Simulation summary

fcc Li by DFT (r2SCAN) -> electron–phonon coupling-weighted log-average phonon energy ħω_log 19 meV, Allen–Dynes root-mean-square phonon frequency ω2 25 meV, EPC constant λ × second moment of the phonon energy ⟨ω²⟩ 220 meV², phonon energy at 50% of the integrated e-ph coupling strength λ 21 meV, maximum phonon energy 43 meV